Relaxed structures from a DFT study of these cases:
- an inhibitor layer of 1,2-ethanedithiol (bound by ethanedithiol → C2H5S2* + ½ H2) on bare W(110)
- a full inhibitor layer of 1,2-ethanedithiol (bound by ethanedithiol → C2H5S2* + ½ H2) on bare W(110)

They can include metastable forms and reference structures, such as a clean host or a free molecule. Learned potentials proposed many of the starting structures, and made any amorphous part.

A slab (C12H30S12W84), relaxed in r2SCAN+rVV10 with the first 42 atoms held:
138
Lattice="12.9382 0 0 -5.9863 11.47 0 0 0 25" pbc="T T F"
W 3.862 0.273 6
W 11.586 0.819 6
W 6.373 1.365 6
W 1.159 1.912 6
W 8.883 2.458 6
W 3.669 3.004 6
W -1.545 3.55 6
W 6.179 4.096 6
W 0.965 4.643 6
W 8.69 5.189 6
W 3.476 5.735 6
W -1.738 6.281 6
W 5.986 6.827 6
W 0.772 7.374 6
W 8.497 7.92 6
W 3.283 8.466 6
W -1.931 9.012 6
W 5.793 9.558 6
W 0.579 10.104 6
W -4.635 10.651 6
W 3.09 11.197 6
W 0 0 8.235
W 7.724 0.546 8.235
W 2.51 1.092 8.235
W 10.235 1.639 8.235
W 5.021 2.185 8.235
W -0.193 2.731 8.235
W 7.531 3.277 8.235
W 2.317 3.823 8.235
W 10.042 4.37 8.235
W 4.828 4.916 8.235
W -0.386 5.462 8.235
W 7.338 6.008 8.235
W 2.124 6.554 8.235
W -3.09 7.101 8.235
W 4.635 7.647 8.235
W -0.579 8.193 8.235
W 7.145 8.739 8.235
W 1.931 9.285 8.235
W -3.283 9.832 8.235
W 4.441 10.378 8.235
W -0.772 10.924 8.235
W 0.988 4.628 10.445
W 3.86 0.292 10.458
W 11.571 0.829 10.469
W 6.362 1.362 10.488
W 1.163 1.918 10.478
W 8.89 2.472 10.468
W 3.687 3.021 10.467
W -1.54 3.547 10.482
W 6.163 4.098 10.457
W 8.692 5.177 10.493
W 3.491 5.73 10.469
W -1.74 6.251 10.458
W 5.987 6.835 10.482
W 0.779 7.384 10.469
W 8.503 7.906 10.464
W 3.281 8.467 10.46
W -1.923 9.02 10.471
W 5.792 9.55 10.479
W 0.587 10.118 10.481
W -4.644 10.63 10.456
W 3.081 11.174 10.498
W 7.728 0.631 12.588
W 2.576 1.097 12.569
W 7.545 3.291 12.636
W -0.4 5.465 12.624
W 7.324 5.999 12.632
W 2.052 6.532 12.62
W -3.118 7.131 12.648
W -0.654 8.145 12.558
W -3.264 9.782 12.638
W -5.937 11.462 12.623
W 10.303 1.642 12.687
W -0.149 2.706 12.698
W 2.293 3.888 12.715
W 4.807 4.97 12.718
W 4.64 7.697 12.661
W 7.124 8.754 12.727
W 4.364 10.37 12.699
W 5.027 2.244 12.756
W 10.088 4.33 12.815
W 1.895 9.261 12.808
W -0.822 10.959 12.754
H 0.892 1.219 13.632
H 3.957 3.663 13.759
S 0.878 10.706 14.441
S 8.336 7.1 14.598
S 7.141 10.198 14.648
S 10.018 0.299 14.738
S 8.635 3.59 14.703
S -1.586 5.49 14.699
S 4.978 6.462 14.739
S 1.466 7.609 14.653
S -2.287 10.629 14.721
S 1.163 3.14 14.779
S 5.469 1.991 15.26
H -1.186 8.548 15.386
H -4.653 10.401 15.367
H 8.972 2.527 15.499
H 4.619 0.976 15.599
H 2.953 5.511 15.707
H 12.124 1.055 15.772
H -1.435 3.29 15.765
H 6.849 4.693 15.794
H 3.381 8.539 15.839
C -1.256 9.539 15.844
H 0.862 5.296 15.915
C 11.375 0.295 16.011
H 4.635 4.103 15.983
C -1.034 4.28 15.998
C 7.911 4.644 16.035
C 3.576 6.374 15.954
C 2.768 7.646 15.988
H 5.258 9.594 16.018
C 0.47 4.285 16.052
C 8.469 6.036 16.139
C 0.095 10.168 16.078
C 5.999 10.391 16.084
H 9.522 6.06 16.417
H 2.742 2.557 16.473
C 4.811 3.165 16.51
H 0.805 9.468 16.517
H 0.043 11.072 16.685
H -1.8 9.454 16.79
H -1.468 4.64 16.937
H 4.062 6.202 16.92
H 7.886 6.595 16.875
H 2.221 7.733 16.933
H 10.88 0.553 16.95
H 0.837 3.884 17.002
H 8.056 4.086 16.967
H 6.625 10.246 16.969
H 3.337 0.337 17.209
C 3.542 2.709 17.2
H 5.611 3.313 17.238
H 3.222 3.488 17.897
S 3.683 1.187 18.197

A slab (C12H30S12W84), relaxed in r2SCAN+rVV10 with the first 42 atoms held:
138
Lattice="12.9382 0 0 -5.9863 11.47 0 0 0 25" pbc="T T F"
W 3.862 0.273 6
W 11.586 0.819 6
W 6.373 1.365 6
W 1.159 1.912 6
W 8.883 2.458 6
W 3.669 3.004 6
W -1.545 3.55 6
W 6.179 4.096 6
W 0.965 4.643 6
W 8.69 5.189 6
W 3.476 5.735 6
W -1.738 6.281 6
W 5.986 6.827 6
W 0.772 7.374 6
W 8.497 7.92 6
W 3.283 8.466 6
W -1.931 9.012 6
W 5.793 9.558 6
W 0.579 10.104 6
W -4.635 10.651 6
W 3.09 11.197 6
W 0 0 8.235
W 7.724 0.546 8.235
W 2.51 1.092 8.235
W 10.235 1.639 8.235
W 5.021 2.185 8.235
W -0.193 2.731 8.235
W 7.531 3.277 8.235
W 2.317 3.823 8.235
W 10.042 4.37 8.235
W 4.828 4.916 8.235
W -0.386 5.462 8.235
W 7.338 6.008 8.235
W 2.124 6.554 8.235
W -3.09 7.101 8.235
W 4.635 7.647 8.235
W -0.579 8.193 8.235
W 7.145 8.739 8.235
W 1.931 9.285 8.235
W -3.283 9.832 8.235
W 4.441 10.378 8.235
W -0.772 10.924 8.235
W 3.862 0.291 10.454
W 11.566 0.829 10.467
W 6.375 1.356 10.482
W 1.158 1.917 10.47
W 8.889 2.476 10.476
W 3.685 3.021 10.457
W -1.543 3.55 10.482
W 6.167 4.1 10.456
W 0.99 4.628 10.451
W 8.69 5.179 10.496
W 3.491 5.731 10.471
W -1.74 6.254 10.458
W 5.988 6.835 10.487
W 0.78 7.388 10.469
W 8.503 7.907 10.465
W 3.281 8.467 10.468
W -1.921 9.025 10.47
W 5.79 9.547 10.478
W 0.591 10.119 10.485
W -4.644 10.63 10.454
W 3.081 11.173 10.506
W 7.722 0.625 12.608
W 2.566 1.106 12.557
W 7.537 3.283 12.643
W -0.407 5.475 12.628
W 7.325 6.001 12.643
W 2.055 6.552 12.64
W -3.114 7.139 12.642
W -0.65 8.157 12.556
W -3.261 9.795 12.639
W -5.944 11.46 12.613
W 10.304 1.65 12.685
W 5.004 2.268 12.693
W -0.152 2.715 12.695
W 2.297 3.863 12.697
W 4.823 4.961 12.706
W 4.659 7.703 12.672
W 7.135 8.762 12.724
W 4.363 10.37 12.7
W 10.094 4.336 12.826
W 1.894 9.262 12.83
W -0.825 10.972 12.765
H 0.883 1.218 13.614
H 3.036 5.194 13.724
S 0.826 10.688 14.49
S 8.367 7.118 14.599
S 7.145 10.214 14.645
S 10.01 0.305 14.733
S 8.647 3.613 14.705
S -1.552 5.473 14.72
S 1.522 7.615 14.691
S -2.322 10.716 14.705
S 1.189 3.075 14.779
S 5.054 6.477 14.757
S 4.63 2.673 15.116
H -1.397 8.549 15.328
H 4.89 3.978 15.385
H -4.649 10.437 15.361
H 9.038 2.569 15.506
H 12.112 1.067 15.767
H -1.366 3.295 15.826
H 0.951 5.279 15.822
H 3.066 5.511 15.84
H 3.446 8.555 15.833
C -1.383 9.528 15.82
H 6.896 4.705 15.891
C 11.369 0.303 16.008
C -0.949 4.287 16.019
C 0.56 4.279 16.021
C 3.675 6.402 16.006
C 2.842 7.661 16.005
H 5.263 9.601 16.014
C 7.973 4.67 16.071
C 8.518 6.067 16.147
C 0.009 10.015 16.089
C 6.001 10.402 16.08
H 5.848 0.973 16.152
H 6.771 2.459 16.229
C 5.782 2.029 16.377
H 9.575 6.1 16.413
H 0.669 9.208 16.402
H -1.953 9.478 16.752
H 0.04 10.815 16.824
H 10.874 0.558 16.949
H 7.941 6.631 16.884
H 3.102 1.593 17.016
H 0.961 3.919 16.974
H 8.176 4.12 16.997
H -1.345 4.672 16.965
H 4.193 6.292 16.965
H 2.303 7.766 16.953
H 6.626 10.259 16.965
C 5.248 2.284 17.773
H 5.043 3.348 17.923
S 3.754 1.314 18.165
H 5.988 1.984 18.519

A slab (C12H30S12W84), relaxed in r2SCAN+rVV10 with the first 42 atoms held:
138
Lattice="12.9382 0 0 -5.9863 11.47 0 0 0 25" pbc="T T F"
W 3.862 0.273 6
W 11.586 0.819 6
W 6.373 1.365 6
W 1.159 1.912 6
W 8.883 2.458 6
W 3.669 3.004 6
W -1.545 3.55 6
W 6.179 4.096 6
W 0.965 4.643 6
W 8.69 5.189 6
W 3.476 5.735 6
W -1.738 6.281 6
W 5.986 6.827 6
W 0.772 7.374 6
W 8.497 7.92 6
W 3.283 8.466 6
W -1.931 9.012 6
W 5.793 9.558 6
W 0.579 10.104 6
W -4.635 10.651 6
W 3.09 11.197 6
W 0 0 8.235
W 7.724 0.546 8.235
W 2.51 1.092 8.235
W 10.235 1.639 8.235
W 5.021 2.185 8.235
W -0.193 2.731 8.235
W 7.531 3.277 8.235
W 2.317 3.823 8.235
W 10.042 4.37 8.235
W 4.828 4.916 8.235
W -0.386 5.462 8.235
W 7.338 6.008 8.235
W 2.124 6.554 8.235
W -3.09 7.101 8.235
W 4.635 7.647 8.235
W -0.579 8.193 8.235
W 7.145 8.739 8.235
W 1.931 9.285 8.235
W -3.283 9.832 8.235
W 4.441 10.378 8.235
W -0.772 10.924 8.235
W -4.635 10.641 10.445
W 3.865 0.291 10.454
W 11.571 0.83 10.47
W 6.378 1.361 10.483
W 1.157 1.917 10.474
W 8.889 2.478 10.485
W 3.685 3.019 10.458
W -1.549 3.55 10.488
W 6.174 4.101 10.469
W 0.986 4.626 10.455
W 8.683 5.178 10.503
W 3.489 5.728 10.471
W -1.743 6.252 10.46
W 5.979 6.83 10.473
W 0.776 7.386 10.472
W 8.505 7.905 10.457
W 3.279 8.465 10.463
W -1.921 9.026 10.476
W 5.79 9.548 10.457
W 0.59 10.119 10.481
W 3.085 11.172 10.502
W 7.734 0.626 12.598
W 2.567 1.101 12.565
W -0.421 5.471 12.634
W 2.055 6.551 12.638
W -3.12 7.142 12.647
W -0.645 8.156 12.565
W 7.133 8.767 12.623
W -3.255 9.788 12.649
W -5.937 11.448 12.626
W 10.315 1.633 12.693
W 5.016 2.274 12.684
W -0.159 2.7 12.696
W 7.563 3.285 12.697
W 2.295 3.862 12.695
W 4.816 4.956 12.714
W 7.315 6.006 12.656
W 4.656 7.69 12.665
W 4.383 10.353 12.681
W 10.074 4.323 12.831
W 1.889 9.256 12.821
W -0.817 10.969 12.762
H 0.914 1.174 13.647
H 3.04 5.19 13.727
S 0.844 10.712 14.469
S 8.443 6.83 14.645
S 7.147 10.13 14.642
S 10.028 0.226 14.707
S -1.556 5.419 14.73
S 1.518 7.618 14.687
S -2.302 10.732 14.71
S 1.195 3.066 14.77
S 8.695 3.336 14.817
S 5.062 6.494 14.762
S 4.639 2.738 15.091
H 7.953 7.918 15.292
H -4.645 10.408 15.336
H 5.062 3.999 15.359
H -1.357 8.589 15.387
H 12.129 1.027 15.707
H 6.905 4.607 15.824
H 0.954 5.271 15.805
H 3.085 5.519 15.849
H 3.433 8.57 15.829
H -1.347 3.26 15.855
C -1.336 9.581 15.851
C 11.385 0.271 15.975
C -0.93 4.254 16.03
C 0.578 4.268 16.016
C 3.681 6.419 16.01
C 2.837 7.67 16.003
C 7.962 4.491 16.078
H 5.277 9.573 16.069
C 0.071 10.059 16.082
C 6.015 10.375 16.095
H 6.695 2.061 16.202
C 8.595 5.841 16.22
H 5.329 0.934 16.381
C 5.628 1.975 16.426
H 0.724 9.24 16.376
H 9.649 5.802 16.485
H -1.891 9.556 16.794
H 0.155 10.86 16.81
H 10.888 0.565 16.904
H 8.051 6.448 16.949
H 0.995 3.923 16.967
H 8.043 3.947 17.026
H -1.319 4.645 16.977
H 4.198 6.317 16.97
H 2.297 7.774 16.95
H 6.655 10.266 16.975
H 2.984 2.331 17.084
H 5.352 3.666 17.748
C 5.246 2.577 17.764
S 3.556 2.128 18.291
H 5.901 2.195 18.551
